HSE06 at r²SCAN's lattice gives the manganese-fluorine pair (MnGa–FN) in hexagonal gallium(III) nitride (charge +1, Cs symmetry, atom: the defect's F, with 3 Ga and 1 Mn as neighbours) an Einstein wavenumber ν̃_E in the stiffest direction with the remaining atoms held fixed of 263 1/cm. HSE06 at r²SCAN's lattice gives the vacancy-phosphorus pair (VC–PC) in 4H-silicon carbide (4H polytype, charge -1, C1 symmetry, atom: the defect's P, with 4 Si as neighbours) (remark: the structure may be metastable in r2SCAN) an Einstein wavenumber ν̃_E in the stiffest direction with the remaining atoms held fixed of 470 1/cm.